Calculations on Al10MoW in P312 with EAM (force field) yield a Hill shear modulus of 20.85 GPa, a Young's modulus (Voigt–Reuss–Hill average) of 56.83 GPa, an elastic stiffness constant C11 of 107.1 GPa, an elastic stiffness constant C12 of 60.72 GPa, an elastic stiffness constant C13 of 45.20 GPa and an elastic stiffness constant C33 of 107.1 GPa.

Calculations on AgCl in P63mc with MACE-MPA-0+D3(BJ) (machine-learned potential) yield a Hill shear modulus of 0.49 GPa, a Young's modulus (Voigt–Reuss–Hill average) of 1.46 GPa, an elastic stiffness constant C11 of 35.76 GPa, an elastic stiffness constant C12 of 35.08 GPa, an elastic stiffness constant C13 of 35.38 GPa and an elastic stiffness constant C33 of 39.63 GPa. As measured, AgCl (Fm-3m) has a Young's modulus of 20 GPa. As measured, AgCl (rock salt, Fm-3m) has a shear modulus of 8.1 GPa (300 K, Hill average of single-crystal constants, ultrasonic pulse).